First-principles data

formula & case & functional & remark & log10 of the uptake rate on Cu(111) over that on dried SiO2 (150 °C) & log10 of the uptake rate on Cu(111) over that on dried SiO2 (250 °C) & log10 of the uptake rate on Cu(111) over that on dried SiO2 (350 °C) \\
\hline
bare Cu(111) versus dried amorphous SiO2, with strained, exposed Si and 1.4 free OH per nm² & initial uptake of tetrakis(ethylmethylamido)hafnium with no inhibitor, precursor at 10 Pa & transition-state theory on rev-vdW-DF2//r2SCAN+rVV10 (no better than guessing on published processes) & this method missed its lab check on sticking probabilities; first steps on ideal surfaces, not a film's selectivity; one patch of a glass that a learned potential made; the slab has a lower form; this approach missed its lab check on selectivity; uptake on Cu(111) may be too high; uptake on dried SiO2 may be too high & 0.0 & -0.4 & -1.5 \\